Simulation summary

GGA-PBEsol predicts that CoGe4Ni2Ru (Pm) (+1.5% (001) biaxial strain) has a DOS near EF (about ±0.4 eV) of 0.449 states/eV per atom, a strain energy per atom of 5.511 meV atom⁻¹ and an avg. in-plane stress (+ = tension) of 4.225 GPa.
GGA-PBEsol gives CoIr3Si4 (Pm) a formation enthalpy of -0.70 eV/atom.
GGA-PBEsol predicts that Hf3TiN4 (Pm-3m) (+1.5% biaxial strain in the (001) plane) has a DOS near EF (about ±0.2 eV) of 0.390 states/eV per atom.
GGA-PBEsol gives Al3C3Sc (P-6m2) a calculated Eg of 0.00 eV.
r²SCAN predicts that GaN6Y5 (P-6m2) has a harmonic average of the effective mass of holes over crystal directions of 0.353 mₑ, a Voigt–Reuss–Hill shear modulus of 42.33 GPa, an aggregate Young's modulus Y (VRH) of 115.1 GPa and a Poisson's ratio νH in the Hill approximation of 0.359.
GGA-PBE gives CdNb2O7Zn (C2) an atomic volume of 15.0 Å³ per atom.
When unstrained HfO2 (phase not stated) is measured, the electronic permittivity is 4 (refractive index squared). GGA-PBEsol gives HfO2 (P42/nmc) (+2% biaxial strain in the (001) plane) a one-third of the trace of the high-frequency dielectric tensor of 5.157.
rev-vdW-DF2 predicts that MoNb3Se8 (Pmm2) has a maximum first-shell Mo–neighbour separation r_max of 2.564 Å.
rSCAN predicts that ordered GaP0.5As0.5 (Cm) has a me* of 0.09 mₑ.
GGA-PBE predicts that CrSb2W (P-6m2) (remark: not the ground state) has a calculated Eg of 0.00 eV.
PET-OMat-S (machine-learned potential) gives AsBeLi (P4/nmm) (uniaxial strain ε = +2% along [100]) a lowest zone-center optical phonon frequency (negative if imaginary) of 110.7 cm⁻¹.
PET-OMAD-S (machine-learned potential) gives ordered SnS0.25Se0.75 (P4/mmm) (remark: without LO-TO splitting) a highest optical phonon frequency at Γ of 162 cm⁻¹.